PET-OMat-S (machine-learned potential) gives the ordered Mg₀.₂Hg₀.₆Zn₀.₂Te (100) surface (Imm2, no. 44) (6.8-Å-thick slab) a surface energy γ of 0.18 J m-2. LDA predicts that the CrB-type NiZr (010) surface (20.0-Å-thick slab) (remark: doubtful: it includes the strain energy of another functional's geometry) has a surface energy γ of 1.88 J m-2.